{"formula": "h-BN", "sg": "P6₃/mmc", "case": "substitutional Si impurity at the B site, at the measured lattice, charge 0, spin 1/2, about C3v symmetry, nucleus: B with 3 N at 1.45 Å, 3.28 Å from the atom with the most spin, mean of 3 alike", "xc": "HSE06", "remark": "in a test radical the isotropic part was over 25% off the all-electron value", "smallest-magnitude ¹¹B A-tensor principal component [MHz]": 0.72, "boron-11 HFC principal value (second largest in magnitude) [MHz]": -1.96, "principal ¹¹B hyperfine coupling constant with the largest absolute value [MHz]": -2.60, "core-polarization contribution to the ¹¹B isotropic hyperfine coupling constant [MHz]": 0.20}